Simulation summary

formula; case; method; length of the N-H bond before it breaks [Å]
GaN (0001̄) face covered with adsorbed hydrogen; reaction H* → H(g) (desorption of a radical) at a surface N atom, θ_H = 0.75 ML, cell area 1.05 nm²; r²SCAN+rVV10; 1.02